First-principles data

* tetragonal LuAuAg intermetallic [No. 107]: LDA ΔEf -0.65 eV/atom
* cubic MgCuNiIn intermetallic [No. 216]: RPA@r2SCAN ΔEf -0.16 eV/atom
* WNb5Al2 [P-4m2]: r2SCAN ΔEf -0.20 eV/atom
* rhombohedral FeB2 (iron boride) [No. 166]: optB88-vdW (remark: doubtful: it includes the strain energy of another functional's geometry) ΔEf -0.16 eV/atom
* hexagonal CuCNO [No. 186]: RPA@r2SCAN ΔEf -0.14 eV/atom
* monoclinic TaNb3AsP3 [No. 8]: PET-MAD-S 1.6 (machine-learned potential) ΔEf -1.00 eV/atom
* LaAg2Ga2 [I4/mmm]: SG4 ΔEf -0.45 eV/atom
* hexagonal PtS (platinum sulfide) [No. 186]: HSE06 (remark: doubtful: it includes the strain energy of another functional's geometry) ΔEf 0.04 eV/atom [experiment: PtS (cooperite, P42/mmc): formation enthalpy = -81.6 kJ/mol]
* Ca3Au2Hg2Sb4 [P-3m1]: PET-OMAD-S (machine-learned potential) ΔEf -0.60 eV/atom
* In4AlN2Sb3 [Imm2]: LAK (remark: doubtful: it includes the strain energy of another functional's geometry) ΔEf 0.02 eV/atom
* tetragonal WMn2Ge (tungsten manganese germanide) [No. 123]: PBEsol ΔEf -0.09 eV/atom
* orthorhombic Ti3Pt2Cu2Al intermetallic [No. 25]: PET-OMat-S (machine-learned potential) ΔEf -0.52 eV/atom
* TiRh6Ga [P4/mmm]: PET-OMat-S (machine-learned potential) ΔEf -0.46 eV/atom
* monoclinic PbSnZnSe3 (lead tin zinc selenide) [No. 11]: HSE06 ΔEf -0.55 eV/atom
* triclinic Mg2CuInSe4 (magnesium copper indium selenide) [No. 1], ordered, space group P1, 54% unlike pairs: MACE-MPA-0 (machine-learned potential) ΔEf -0.81 eV/atom
* FeCoSe3 [Cmc21]: PET-OMat-S (machine-learned potential) ΔEf -0.28 eV/atom